Mo2S3Se (space group P21/m), sheet, 1 layer by r2SCAN+rVV10 => electron effective mass m* 0.46 m₀
CsRbCd2Br6 (space group Fm-3m) by PBE => electron effective mass m* 0.16 m₀
triclinic Si3GeC2O2S2 (space group P1) by LAK (remark: doubtful) => electron effective mass m* 0.55 m₀
Sn2Ge2SeS7, freestanding sheet by SCAN => electron effective mass m* 0.41 m₀
monoclinic Cd2InGa3S8 (space group C2) by r2SCAN+D3(BJ) => electron effective mass m* 0.24 m₀
triclinic VAsO5 (space group P-1) by PBE+D3(BJ) (remark: doubtful) => electron effective mass m* 5.66 m₀
monoclinic InAl4GaN6 (space group Pm) by PBE => electron effective mass m* 0.23 m₀
MgHgI4 (space group P21/m) by MS2 => electron effective mass m* 0.36 m₀
monoclinic AlGaCl6 (space group C2), freestanding sheet, 1L by PBE+D4 (remark: doubtful) => electron effective mass m* 1.33 m₀
tetragonal Hf2ZrSnO8 (space group I-42m) by PBE => electron effective mass m* 0.86 m₀
orthorhombic Hf2TeSO10 (space group Pmc21) by RPBE => electron effective mass m* 1.10 m₀
orthorhombic Pb2HfZrO6 (space group Imm2) by PBEsol => electron effective mass m* 0.33 m₀